With GFN1-xTB (tight binding), we obtain for Sb substituting for Ge (site 6 of 11) in Ge11Si3 [P1] (1 in 22) a theoretical energy gap between occupied and unoccupied states of 0.000 eV.
Calculations on the neutral P self-interstitial (P_i) in GaIn5P4As2 [P1] (supercell of 24 atoms) with PBEsol yield a theoretical energy gap between occupied and unoccupied states of 0.000 eV.
With PBEsol, we obtain for Ge substituting for Sb in In4P2AsSb [P1] (1 in 4) a theoretical energy gap between occupied and unoccupied states of 0.000 eV.
With LDA, we obtain for the neutral S self-interstitial (S_i) in MnS [I-4m2] (supercell of 32 atoms) a theoretical energy gap between occupied and unoccupied states of 0.000 eV.
Calculations on Hg2Cd2SeTe3 [R3m] with PBE+D3 yield a theoretical energy gap between occupied and unoccupied states of 0.000 eV.
With WC, we obtain for a neutral W vacancy in WO3 [P4/mmm] (under +2% of biaxial strain in the (001) plane, 32-atom cell) a theoretical energy gap between occupied and unoccupied states of 0.000 eV.
Calculations on Au incorporated on the Cd sublattice (AuCd) in chalcopyrite SnCdSb2 (doped at 1 in 8, biaxially strained by +0.75% in the (001) plane) with PBEsol yield a theoretical energy gap between occupied and unoccupied states of 0.000 eV.
With HSE06, we obtain for Bi incorporated on the Mo sublattice (BiMo) (next to 6 Se) in Mo2Se3Te [P3m1] (1 out of 8) (remark: doubtful: the step to a band edge, which was taken from another method's bands, may not hold here) a theoretical energy gap between occupied and unoccupied states of 0.000 eV.
With PBEsol, we obtain for CuCrS2 [R3m] a theoretical energy gap between occupied and unoccupied states of 0.119 eV.
With PBEsol, we obtain for Te incorporated on the As sublattice (TeAs) in cubic antiperovskite Ba3NAs (Te doping level: 12.5%) a theoretical energy gap between occupied and unoccupied states of 0.000 eV.
Calculations on Te substituting for S (site 4 of 4) in Sb4AsPS4 [Cm] (1 in 12) with PBEsol yield a theoretical energy gap between occupied and unoccupied states of 0.000 eV.
With PW91, we obtain for In incorporated on the Pb sublattice (InPb) (next to 1 Se and 5 Te) in SnPb3SeTe3 [P4/mmm] (1 out of 12) a theoretical energy gap between occupied and unoccupied states of 0.000 eV.
Calculations on Fe incorporated on the Mo sublattice (FeMo) (site 1 of 4) in Mo4S7Te [Pm] (Fe doping level: 25%) with LAK yield a theoretical energy gap between occupied and unoccupied states of 0.000 eV.
Calculations on Si incorporated on the N sublattice (SiN) in GaAl2BNP3 [Amm2] (1 out of 4) with PBE yield a theoretical energy gap between occupied and unoccupied states of 0.000 eV.
With r2SCAN, we obtain for I incorporated on the Te sublattice (ITe) (next to 2 Bi and 1 Sb) in BiSbSeTe2 [P2/m] (I doping level: 25%) a theoretical energy gap between occupied and unoccupied states of 0.000 eV.
With vdW-DF, we obtain for a neutral Sn vacancy (site 3 of 3) in Sn3Si7 [Cm] (30-atom cell) a theoretical energy gap between occupied and unoccupied states of 0.000 eV.
With LDA, we obtain for the neutral Mo vacancy (VMo) (next to 6 Se) in MoSSe [P-6m2] (supercell of 24 atoms) a theoretical energy gap between occupied and unoccupied states of 0.000 eV.
With PW91, we obtain for neutral Sb on the As site (SbAs) (next to 3 Ga and 1 In) in Ga3InAs2Sb2 [P3m1] (32-atom supercell at +1.6% (0001) epitaxial strain) a theoretical energy gap between occupied and unoccupied states of 0.053 eV.
Calculations on the neutral Si self-interstitial (Si_i) in open-framework Si (Si24) (supercell of 36 atoms) with RPBE yield a theoretical energy gap between occupied and unoccupied states of 0.000 eV.
Calculations on the neutral N self-interstitial (N_i) in InN (supercell of 36 atoms) with PBE (remark: doubtful: the moment doesn't fit the electron count, so bands are partly filled on this k-mesh) yield a theoretical energy gap between occupied and unoccupied states of 0.000 eV.
With PBE, we obtain for Sb incorporated on the Si sublattice (SbSi) (next to 7 Co, 5 Ge and 1 Si) in Co2GeSi [P2_1] (Sb doping level: 25%) a theoretical energy gap between occupied and unoccupied states of 0.000 eV.
Calculations on the neutral Sb vacancy (VSb) (next to 3 Al and 1 Ga) in Al5GaAs4Sb2 [P1] (supercell of 24 atoms) with SCAN yield a theoretical energy gap between occupied and unoccupied states of 0.000 eV.
Calculations on neutral In on the Ga site (InGa) in CuAu-I ordered GaInAs2 (supercell of 32 atoms) with PBEsol yield a theoretical energy gap between occupied and unoccupied states of 0.000 eV.
With HSE06, we obtain for Sb incorporated on the Se sublattice (SbSe) (site 1 of 2) in Ga4TeSe2S [P3m1] (1 out of 8) a theoretical energy gap between occupied and unoccupied states of 0.000 eV.